Simulation summary

a V_Si–H complex near the interface of Si₄O₅N₂ on Si(001) (3.4 angstroms inside the silicon from interface 1) was studied in HSE06 (remark: one site in one model; a nearby site is lower; a lower state of another sort isn't counted; not checked against measurements), where its binding energy (positive = bound) relative to interstitial H located 5.5 Å into the Si, with the Fermi level at the Si valence band maximum equals 1.74 eV and its binding energy relative to interstitial H at a depth of 5.5 Å in the Si (positive if bound) with the Fermi level at the Si conduction band minimum equals 2.26 eV.